First-principles data

a dielectric-dependent hybrid with spin–orbit coupling run on β-Ga1.75In0.25O3/β-In0.5Al1.5O3 heterojunction, strained to β-Ga2O3 (010) (remark: this method failed a lab check: barrier for holes) finished: hole barrier from the first layer into the second = 0.160 eV